Task: estimate the rev-vdW-DF2//r²SCAN+rVV10 result for HF on an amorphous SiO2 surface with an Si-CH3 density of 4.1 nm⁻² (coverage 0.69 per nm², intact) (remark: not checked against measurements; one small patch, and a learned potential made the glass).
Answer: E_slab+ads − E_slab − E_ads,free -0.40 eV